First-principles data

Task: estimate the SCAN result for orthorhombic IrSbTe (Pca2<sub>1</sub>).
Answer: electron effective mass m* 0.64 m_0